Calculated properties

Ba3O5Sc2Te [P4/mmm], at a temperature of 600 K / r²SCAN / median heat-carrier MFP 6.3 nm / median group velocity of heat-carrying phonons 2.5 km/s / median lifetime of heat-carrying phonons 3.8 ps
CaMg3O12Si4 [C2], at a temperature of 600 K / r²SCAN / median heat-carrier MFP 7.5 nm / median group velocity of heat-carrying phonons 4.1 km/s / median lifetime of heat-carrying phonons 2.0 ps